V16Bi3O32 (space group #1) was studied in r2SCAN+U (remark: the magnetic order is undecided), where its maximum local magnetic moment equals 1.39 μ_B, its μ0M equals 0.46 T and its energy advantage of parallel spin alignment over the best alternative arrangement equals 1.2 meV per magnetic atom.

Ca2NbO4 (space group Pbam) was studied in r²SCAN, where its maximum local magnetic moment equals 0.41 μ_B, its μ0M equals 0.00 T and its energy advantage of parallel spin alignment over the best alternative arrangement equals -30 meV per magnetic atom.

Within HSE, NaGdTi2O6 (space group Pmn21) (remark: the magnetic order is undecided) is found to have a maximum local magnetic moment of 6.88 μ_B and a μ0M of 0.74 T.

RhCa (space group #63) was studied in r²SCAN (remark: the magnetic order is undecided), where its maximum local magnetic moment equals 0.29 μ_B, its μ0M equals 0.00 T, its Fermi-level spin polarization magnitude equals 0.00 % and its energy advantage of parallel spin alignment over the best alternative arrangement equals -4 meV per magnetic atom.

Within r²SCAN, Ga4V2Sc (space group #139) is found to have a maximum local magnetic moment of 1.57 μ_B, a μ0M of 0.00 T, a Fermi-level spin polarization magnitude of 0.00 % and an energy advantage of parallel spin alignment over the best alternative arrangement of -115 meV per magnetic atom.

Within r²SCAN, NiCoTi2 (space group #225) is found to have a maximum local magnetic moment of 1.45 μ_B, a μ0M of 0.05 T, a Fermi-level spin polarization magnitude of 2 % and an energy advantage of parallel spin alignment over the best alternative arrangement of 57 meV per magnetic atom.

Within r²SCAN, Ba3GdRu2O9 (space group P63/mmc) is found to have a maximum local magnetic moment of 6.81 μ_B, a μ0M of 0.00 T and an energy advantage of parallel spin alignment over the best alternative arrangement of -27 meV per magnetic atom.

NiK2H5 (space group #123) was studied in r²SCAN, where its maximum local magnetic moment equals 0.22 μ_B, its μ0M equals 0.00 T and its energy advantage of parallel spin alignment over the best alternative arrangement equals -11 meV per magnetic atom.

Within r²SCAN, orthorhombic NiHoO3 (remark: 4f moments left out) is found to have a maximum local magnetic moment of 0.94 μ_B, a μ0M of 0.22 T, a Fermi-level spin polarization magnitude of 100 % and an energy advantage of parallel spin alignment over the best alternative arrangement of 38 meV per magnetic atom.

Within r²SCAN, Li5Fe5Cr2O12 (space group C2) is found to have a maximum local magnetic moment of 3.83 μ_B, a μ0M of 0.00 T and an energy advantage of parallel spin alignment over the best alternative arrangement of -57 meV per magnetic atom.

Within r2SCAN+U, V3Ba2O9 (space group #4) is found to have a maximum local magnetic moment of 0.72 μ_B, a μ0M of 0.00 T and an energy advantage of parallel spin alignment over the best alternative arrangement of -2.4 meV per magnetic atom.

Within r²SCAN, Al2CuMn (space group #123) is found to have a maximum local magnetic moment of 3.05 μ_B, a μ0M of 0.00 T, a Fermi-level spin polarization magnitude of 0.00 % and an energy advantage of parallel spin alignment over the best alternative arrangement of -22 meV per magnetic atom.